At the EAM (force field) level, CoFe2Ni (space group Pmm2) shows an average volume per atom of 11.3 Å³ per atom.
According to PBE+D3(BJ), 1T-hafnium disulfide (shear strain of +3.38% between the [1$\bar{1}$00] and [11$\bar{2}$0] directions) has a strain energy per atom of 4.601 meV per atom and a shear component of the stress tensor of 2.027 GPa.